Computed values

rearranged form of amorphous Al2O3 with F, one impact of a neutral 25 eV Ar atom, incident along the normal, aimed at a point 0.1 Å from the highest Al atom, on a line that passes 0.84 Å from F 1.3 Å above the top and 0.10 Å from Al at the top, slab at 0 K, depths below the host's highest atom, negative above it by r²SCAN molecular dynamics (remark: one trajectory, not a mean; a learned potential made the glass) -> potential energy change at 1.2 fs -0.02 eV, potential energy change at 7.1 fs 0.12 eV, potential energy change at 13 fs 1.56 eV, potential energy change at 20.4 fs 6.69 eV, potential energy change at 29.5 fs 2.93 eV, potential energy change at 41.2 fs 8.17 eV
initially bare amorphous HfO₂, then with 10.0 HF per nm² added, recoil ejection of H from the surface, kick along the outward normal to the H atom, which has 1 H-F bond to the surface and lies 2.12 Å below the highest atom, 1.19 nm² cell at 0 K, one trajectory after a recoil of 7.709 eV by r²SCAN molecular dynamics (remark: a learned potential made the glass) -> potential energy change at 1.42 fs 0.60 eV, potential energy change at 2.96 fs 2.34 eV, potential energy change at 4.82 fs 4.34 eV, potential energy change at 7.19 fs 5.38 eV, potential energy change at 11.53 fs 5.81 eV, potential energy change at 18.55 fs 5.94 eV
Si(100)-(2×1):F with one F per dimer Si atom, one impact of a neutral 25 eV Cl atom, incident along the normal, aimed at a point 0.1 Å from the highest Si atom, on a line that passes 0.59 Å from F 1.5 Å above the top and 0.10 Å from Si at the top, slab at 0 K, depths below the host's highest atom, negative above it by r²SCAN molecular dynamics (remark: one trajectory, not a mean) -> potential energy change at 34.1 fs 1.06 eV, potential energy change at 44.4 fs 3.24 eV, potential energy change at 140.9 fs 16.47 eV, potential energy change at 251.8 fs 10.41 eV, potential energy change at 338 fs 9.79 eV, potential energy change at 456.8 fs 7.78 eV
α-quartz SiO₂(0001) with 9.7 geminal silanols per nm², F-substituted at 6.3 OH sites per nm², one impact of a neutral 50 eV Ar atom, incident along the normal, aimed at a point 0.1 Å from the highest Si atom, on a line that passes 1.10 Å from F 0.1 Å above the top and 1.50 Å from O 0.4 Å below the top, slab at 0 K, depths below the host's highest atom, negative above it by r²SCAN molecular dynamics (remark: one trajectory, not a mean) -> potential energy change at 0.8 fs -0.02 eV, potential energy change at 5 fs 0.12 eV, potential energy change at 9.2 fs 1.54 eV, potential energy change at 13.6 fs 8.32 eV, potential energy change at 18.6 fs 14.31 eV, potential energy change at 22.2 fs 18.68 eV
reconstructed bare β-Si₃N₄(0001), one impact of a neutral 25 eV Ar atom, incident along the normal, aimed at a point 0.1 Å from the highest atom, which is N, on a line that passes 0.10 Å from N at the top and 1.47 Å from Si 0.6 Å below the top, slab at 0 K, depths below the host's highest atom, negative above it by r²SCAN molecular dynamics (remark: one trajectory, not a mean) -> potential energy change at 57.2 fs 16.75 eV, potential energy change at 97.9 fs 16.14 eV, potential energy change at 165 fs 12.23 eV, potential energy change at 215.3 fs 11.61 eV, potential energy change at 265.8 fs 9.57 eV, potential energy change at 317.6 fs 8.86 eV
(100) surface of TiN, initially bare, with 1.4 hydrogen atoms added per square nanometer, recoil ejection of TiH from the surface, kick along the outward normal to the group TiH as a whole, which has 5 Ti-N bonds to the surface and whose Ti lies 1.75 Å below the highest atom, 0.71 nm² cell at 0 K, one trajectory after a recoil of 8.95 eV by r²SCAN molecular dynamics -> potential energy change at 8.8 fs 0.79 eV, potential energy change at 19.3 fs 2.71 eV, potential energy change at 29.8 fs 4.72 eV, potential energy change at 43.3 fs 5.97 eV, potential energy change at 62.8 fs 7.14 eV, potential energy change at 88.3 fs 7.81 eV